formula & case & method & remark & result \\
\hline
polar o-ZrO2 with 6.25% of the cations replaced by Ti & (001) layer strained biaxially by -2%, random alloy modelled by a single Zr30Ti2O64 SQS, no domain walls, long axis as 1 and polarization direction as 3, fluorite taken as the nonpolar reference & r²SCAN+rVV10 & not checked against measurements & piezoelectric constant e33 -1.02 C m⁻²; piezoelectric constant e31 -1.23 C m⁻²; piezoelectric constant e32 -2.23 C m⁻²; piezoelectric constant e15 -0.14 C m⁻²; piezoelectric constant e24 0.90 C m⁻² \\
conversion of [Cu(C3H4N2)(H2O)3]⁺ plus C3H4N2 to [Cu(C3H4N2)2]⁺ plus 3 H2O in aqueous medium & ligand, in any protonation state: pyrazole & ωB97M-V/SMD//B3LYP-D4 with 12 explicit outer waters plus a DLPNO-CCSD(T) correction found without them & the same calculation in ωB97M-V/SMD missed its lab check; the method's mean absolute error on like measurements is 2.3 log units & binding constant expressed as log10 K at 25 °C 4.2 \\